DFT results

At the r2SCAN level, RuAsTe (P21/c) (temperature: 300) shows a four-phonon (4ph) share of scattering among the phonons responsible for heat transport at room temperature from the Peierls–Boltzmann equation in r2SCAN of 3 % and a r2SCAN BTE mean free path Λ50 at 50% thermal conductivity accumulation at room temperature of 82.3 nm.

At the r2SCAN+rVV10 level, RbSrI3 (R-3) shows a shear modulus G of 3.2 GPa and a tensile modulus of 8.8 GPa.

At the r2SCAN level, ZnAu₂Ti (P4/mmm) shows a net magnetic moment μ of 0.27 μB/atom.

According to r2SCAN+D4, SbAsO4 (P21/m) has a density ρ of 4.88 g/cc and an energy relative to the most stable decomposition products of 26 meV/atom.